First-principles data

Calculations on RuFe (C2/m, #12) with r2SCAN (remark: doubtful: it includes the strain energy of another functional's geometry) yield a mixing energy relative to Ru and Fe in the P63/mmc structure of 65.91 meV/atom.